Q: What does PET-OMat-S (machine-learned potential) give for Ir₂GdKS₆ [#123]?
A: The bulk elastic modulus is 97 GPa.

Task: estimate the PBEsol+D3(BJ) result for ordered SnS₁.₅Se₀.₅ [#156] (+0.5% biaxial strain in the (0001) plane).
Answer: ΔE vs. the undeformed cell 0.404 meV atom⁻¹ and average in-plane stress (tensile positive) 0.728 GPa